DFT results

compound & space group & system & method & disordering temperature from a cluster expansion fitted to a machine-learning potential [K] & temperature at which the structure becomes fully disordered in a cluster expansion trained on machine-learning potential energies [K] & antisite fraction at 1000 K from an MLIP-based cluster expansion [%] & ordering energy ΔE_ord (CE trained on ML potential energies) [meV per atom] \\
\hline
CuPt-type PtAg & - & - & PET-MAD, in a cluster expansion on structures that the potential relaxed and DFT didn't & 910 & 960 & 50 & 63 \\
ZnTiN2 (zinc titanium nitride) & I-42d & pair: Ti Zn & PET-MAD, in a cluster expansion on structures that the potential relaxed and DFT didn't & 1460 & 1480 & 0.0 & 85 \\